| Formula | Symmetry | Case | Method | Remark | Relaxed ΔW_sep per In atom (bulk-to-surface E_seg, negative if embrittling) [eV] | Relaxed (W_sep − W_sep,pure)/W_sep,pure [%] |
|---|---|---|---|---|---|---|
| Ru (ruthenium metal) | P6_3/mmc | brittle cleavage along a (0001) sheet of In solutes occupying Ru lattice sites, 3.95 In atoms/nm² (1 per 4 primitive surface cells), charge-neutral supercell, cleaved between atomic layers 2.13 Å apart | RPBE on rescaled r2SCAN geometries | the same calculation in r2SCAN missed its lab check; may be of another magnetic state | -2.28 | -28.9 |